crystal & space group & system & functional & result \\
\hline
CuMo₈ & #139 & +1.5% strain along the [110] axis, no transverse cell relaxation & DFT-LDA & theoretical band gap 0.00 eV \\
Sb₂S₂Se & #71 & - & MS-B86bl & enthalpy of formation -0.10 eV per atom \\
Fe2PtNi9 & P4/mmm & - & DFT (PBEsol) & N(E) within ~0.4 eV of EF 1.083 states/eV per atom; spin polarization near the Fermi level -49.44 %; largest on-site spin moment 2.828 μB \\
FeCo2Ni & I-4m2 & - & DFT (PBEsol) & enthalpy of formation -0.02 eV per atom \\